Simulation summary

According to HSE06 hybrid DFT, a S substitutional on F (site 1 of 3) in TiCaF5 [C2/c] (1 out of 20) has a net spin moment of the cell of 3 μB and a largest spin moment on one atom of 0.759 μB. According to r2SCAN+SOC, neutral In on the Ir site in In3RhIr2Mg3 [P-62m] (cell size N_atoms = 27) has a density of states within about 0.4 eV of the Fermi level of 0.435 states/eV per atom. According to DFT (PBEsol), Nb2Ba3S7 [I4/mmm] has a density of states within about 0.4 eV of the Fermi level of 0.260 states/eV per atom. At the r2SCAN meta-GGA level, the (10-10) surface of Co5W [P-62m] (15.1 Å thick) (remark: doubtful) shows a surface energy of 2.7 J/m2. According to HSE06 hybrid DFT, the (0001) surface of Ru3V [P63/mmc] (8.4 Å thick) (remark: doubtful: it includes the strain energy of another functional's geometry) has a surface energy of 2.3 J/m2. At the r2SCAN meta-GGA level, the (100) surface of Ir2Nb2Mg [P4/mbm] (15.3 Å thick) shows a mean distance to the nearest neighbour of 2.699 Å, a distance between the film's outermost nuclei of 13.87 Å and a shortest distance between two atoms of 2.598 Å. According to r2SCAN meta-GGA, the (110) surface of Ag3CuAl2 [P4mm] (8.6 Å film) has a mean distance to the nearest neighbour of 2.632 Å, a distance between the film's outermost nuclei of 6.413 Å and a shortest distance between two atoms of 2.424 Å. According to r2SCAN meta-GGA, the (11-20) surface of Ru5Ni3 [P3m1] (4.0 Å film) has a computed band gap of 0.0 eV. At the DFT (PBEsol) level, Zn2GeTe4 [I-42m] shows a volume of 30 Å³/atom. At the DFT-LDA level, the (010) surface of PbCd2ZnSe4 [Cm] (4.2 Å film) shows a computed band gap of 2.4 eV. According to HSE06 hybrid DFT, the (110) surface of Ag2Pd5 [C2/c] (9.0 Å thick) (remark: doubtful: it includes the strain energy of another functional's geometry) has a surface energy of 1.3 J/m2. According to DFT (PBEsol), FeCrVSi [F-43m] has a net magnetic moment of 0.2 μB/atom. At the HSE06 hybrid DFT level, the (10-10) surface of YSc2S3 [P-3m1] (9.6 Å film) shows a computed band gap of 0.0 eV. At the r2SCAN+SOC level, the (11-20) surface of InAu3Sc4 [R-3m] (4.8 Å thick) shows a density of states within about 0.2 eV of the Fermi level of 0.928 states/eV per atom. According to HSE06 hybrid DFT, the (001) surface of VNiO4 [C2/m] (6.0 Å thick) (remark: doubtful: it includes the strain energy of another functional's geometry) has a surface energy of 0.2 J/m2. According to r2SCAN+D4, a sheet of MgCd2Cl6 has an ionization energy of 8.3 eV. According to evGW0@r2SCAN, a neutral Cl vacancy in CsSbCl6 [R-3] (32-atom cell) has a computed gap between filled and empty levels of 2.747 eV. At the vdW-DF3-opt2 level, SnHf3N2 [P63/mmc] shows a density of states within about 0.4 eV of the Fermi level of 0.290 states/eV per atom. At the r2SCAN+D3(BJ) level, a sheet of As2Se3 [P-3m1] (2 layers) shows an electron affinity of 4.5 eV. At the r2SCAN+rVV10 level, a Cr substitutional on W (site 2 of 3) in MoW6Nb [Cmmm] (1 out of 24) shows a density of states within about 0.4 eV of the Fermi level of 0.403 states/eV per atom. At the HSE12 level, the (010) surface of Pb2CaTe3 [Immm] (9.6 Å thick) shows an ionization energy of 4.9 eV. At the HSE06 hybrid DFT level, the (001) surface of AlCuNi [Cmcm] (9.5 Å thick) (remark: doubtful: it includes the strain energy of another functional's geometry) shows a surface energy of 1.9 J/m2. According to r2SCAN+SOC, SnCuPd [I4/mmm] has a volume of 17 Å³/atom. According to DFT (PBEsol), Co13Ga3 [Amm2] has a density of states within about 0.4 eV of the Fermi level of 1.170 states/eV per atom, a spin polarisation near the Fermi level of -53.91 % and a largest spin moment on one atom of 1.686 μB. According to HSE06 hybrid DFT, a neutral Al vacancy (site 3 of 3) in ordered In0.25Al0.75As [P3m1] (cell size N_atoms = 32) has a computed widest gap near the Fermi level of 1.398 eV and a computed gap between filled and empty levels of 0.000 eV. According to HSE06 hybrid DFT, the (11-20) surface of BiTlNaRb [R3m] (5.3 Å thick) has a computed band gap of 1.0 eV. At the DFT (PBEsol) level, the (110) surface of ordered Zr0.5Ti0.5Si2 [Pmma] (7.6 Å thick) shows a surface energy of 1.8 J/m2. At the HSE06 hybrid DFT level, the (001) surface of cadmium telluride (CdTe) [P42/mnm] (11.5 Å thick) shows a computed band gap of 2.1 eV. Measurements on bulk CdTe (phase not stated) find a band gap of 1.5 eV (rounded value). At the mBEEF level, the (11-20) surface of KCrS2 [P-3m1] (5.4 Å film) shows an electron affinity of 3.3 eV. At the r2SCAN meta-GGA level, a sheet of PdNb2S6 [C2/m] (2 layers) shows a work function of 5.7 eV. At the v2-sregTM level, In substituting for Mo (site 3 of 3) in HfMoN2 [P312] (1 in 9) shows a density of states within about 0.4 eV of the Fermi level of 0.334 states/eV per atom. At the HSE06 hybrid DFT level, a neutral Sc vacancy (next to 11 Sc and 1 Ta) in TaSc8 [I4/mmm] (cell size N_atoms = 27) shows a density of states within about 0.4 eV of the Fermi level of 0.977 states/eV per atom.